DFT results

A defect pair of a C-on-Al substitution and a C-on-O substitution in alpha-aluminium oxide (charge +3, atom: C with 3 O at 1.38 to 1.52 Å and 1 C at 1.49 Å, part of the defect) was studied in r2SCAN ΔSCF (remark: such values missed their lab check), where its initial-state C 1s binding-energy shift with respect to the C_Al defect with charge +1 equals -0.71 eV.